{"compound": "CeFeGe3", "space_group": "I4mm, tetragonal", "method": "HSE06 hybrid DFT", "lowest optical phonon at the zone centre (negative if imaginary) [cm⁻¹]": 106.5}
{"compound": "MgZn2Se3", "space_group": "P31m, trigonal", "method": "GW (G0W0@r2SCAN)", "theoretical smallest direct gap [eV]": 3.052}
{"compound": "Cu2HgGeSe2Te2", "space_group": "Fmm2, orthorhombic", "method": "vdW-DF3-opt2", "remark": "doubtful: it includes the strain energy of another functional's geometry", "energy of formation [eV/atom]": -0.11}
{"compound": "CuIn3P2Se2", "space_group": "P-4m2", "method": "DFT-LDA", "elastic constant C44 [GPa]": 38.02, "Poisson's ratio (Hill average)": 0.324, "longitudinal speed of sound in a polycrystal [km/s]": 4.461, "transverse speed of sound in a polycrystal [km/s]": 2.276, "elastic Debye temperature [K]": 263.3}
{"compound": "ordered Ga0.2Al0.8P", "space_group": "I-4, tetragonal", "method": "GFN1-xTB (tight binding)", "volume [Å³/atom]": 21.6}
{"compound": "Ag3SbO4", "space_group": "P-43n, cubic", "method": "AM05", "density of states within about 0.4 eV of the Fermi level [states/eV per atom]": 0.384}
{"compound": "CoNi3", "space_group": "R-3m, rhombohedral", "system": "ε_biax = +2.4% in the (0001) plane, all other strains zero", "measured": "unstrained CoNi3 (Fm-3m): saturation moment per atom 0.9 μB (extrapolated to 0 K and infinite field, magnetic induction)", "method": "DFT-LDA", "net moment [μB/atom]": 0.87}
{"compound": "ScSnSbTe4", "space_group": "R3m", "system": "-2% uniaxial strain along [0001]", "method": "rVV10", "energy relative to the unstrained cell [meV/atom]": 1.823, "uniaxial stress, positive in tension [GPa]": -0.912}
{"compound": "Rh3CoGa2", "space_group": "P-3m1, trigonal", "method": "optB88-vdW+SOC", "net moment [μB/atom]": 0.43}
{"compound": "Zr2VC2N", "space_group": "P-3m1, trigonal", "method": "r2SCAN meta-GGA", "volume [Å³/atom]": 11.3}
{"compound": "AgGaSe2", "space_group": "P42/m, tetragonal", "measured": "AgGaSe2 (I-42d): formation enthalpy -239.4 kJ/mol (298 K, EMF)", "method": "DFT (PBEsol)", "energy of formation [eV/atom]": -0.31}
{"compound": "RbHI2", "space_group": "C2/c", "method": "DFT-LDA", "energy of formation [eV/atom]": -1.03}
{"compound": "MgBe2SeS2", "space_group": "Cc, monoclinic", "system": "+1.2% [001] uniaxial strain", "method": "HSE06 hybrid DFT", "lowest optical phonon at the zone centre (negative if imaginary) [cm⁻¹]": 95.38}
{"compound": "Ag2MnPbTe4", "space_group": "I-42m, tetragonal", "method": "r2SCAN meta-GGA", "density [g/cm³]": 6.094, "mean distance to the nearest neighbour [Å]": 2.746, "lattice constant a [Å]": 6.431, "lattice constant c [Å]": 13.02, "mean distance from the Mn site to its 4 nearest neighbours [Å]": 2.691}
{"compound": "CaRhGeSi2", "space_group": "I4mm", "method": "DFT (PBEsol)", "bulk modulus [GPa]": 105}
{"compound": "CdO", "space_group": "Fm-3m", "system": "-2.4% uniaxial strain along [001]", "method": "PET-OMat-S (machine-learned potential)", "energy relative to the unstrained cell [meV/atom]": 2.928, "uniaxial stress, positive in tension [GPa]": -2.910}
{"compound": "KRbPdH2", "space_group": "Cmcm, orthorhombic", "method": "r2SCAN+D3(BJ)", "volume [Å³/atom]": 21.4}
{"compound": "PtAu3Al8", "space_group": "Pm-3m, cubic", "method": "rMS-RPBEl", "volume [Å³/atom]": 18.1}
{"compound": "CuIn4", "space_group": "Pm-3m, cubic", "method": "HISS+SOC", "theoretical band gap [eV]": 0.00}
{"compound": "SrMgPdSi2", "space_group": "I-4m2, tetragonal", "method": "HSE06 hybrid DFT", "density of states within about 0.2 eV of the Fermi level [states/eV per atom]": 0.255}
{"compound": "InVO4", "space_group": "Pnc2, orthorhombic", "method": "HSE06 hybrid DFT", "remark": "doubtful: it includes the strain energy of another functional's geometry", "energy of formation [eV/atom]": -2.07}
{"compound": "ordered Sn0.5Si0.5O2", "space_group": "Pmmm, orthorhombic", "method": "SG4", "theoretical smallest direct gap [eV]": 1.729}
{"compound": "Sr8RuPt3", "space_group": "Pm-3m", "method": "DFT (PBEsol)", "density [g/cm³]": 6.065, "mean distance to the nearest neighbour [Å]": 3.112, "lattice constant a [Å]": 7.242, "mean distance from the Pt site to its 8 nearest neighbours [Å]": 3.148}
{"compound": "MnHfN2", "space_group": "P3m1, trigonal", "system": "in the ZnHfN2 lattice", "method": "SevenNet-0 (machine-learned potential)", "remark": "without LO-TO splitting", "top optical phonon [cm-1]": 541}